Calculated properties

- VWS4 in #51: rev-vdW-DF2 density of states N(E) averaged over approximately EF ± 0.4 eV 0.516 states/eV per atom
- NbScB3 in #63, neutral V_B (site 1 of 3), 50-atom cell, chemical potentials of the pure elements: r2SCAN defect formation energy 3.3 eV